WC predicts that triclinic AlAgGeSeS₃ (P1) has a ΔE_mix vs. I4̄ AgAlGeSe₄ and I4̄ AgAlGeS₄ of 1.980 meV atom⁻¹.
r²SCAN+D3(BJ) gives triclinic AlAgGeSe₃S (P1) (remark: doubtful: it includes the strain energy of another functional's geometry) a ΔE_mix vs. I4̄ AgAlGeSe₄ and I4̄ AgAlGeS₄ of 2.946 meV atom⁻¹.